With HSE06, we obtain for a gallium–vacancy defect pair (GaAl–VAl) in θ-Al2O3 (C2/m) (charge -2, spin 1/2, on the Al site with 4 O at a mean 1.77 Å and the Al site with 4 O at a mean 1.77 Å, about C1 symmetry, nucleus: Al with 6 O at 1.84 to 2.05 Å, 1.89 Å from the atom with the most spin) (remark: the isotropic part lacks core polarization) a principal ²⁷Al hyperfine value (smallest in size) of -22.4 MHz, a principal ²⁷Al hyperfine value (middle in size) of -25.8 MHz and a principal ²⁷Al hyperfine value (largest in size) of -26.1 MHz.
Calculations on a carbon–carbon defect pair (CN–CN) in AlN (charge +3, spin 1/2, about Cs symmetry, nucleus: Al with 3 N at 1.81 to 2.19 Å, 2 C at 1.93 to 2.24 Å and 2 Al at 2.61 Å, 2.24 Å from the atom with the most spin) with HSE06 (remark: the isotropic part lacks core polarization) yield a principal ²⁷Al hyperfine value (smallest in size) of 130 MHz, a principal ²⁷Al hyperfine value (middle in size) of 131 MHz and a principal ²⁷Al hyperfine value (largest in size) of 176 MHz.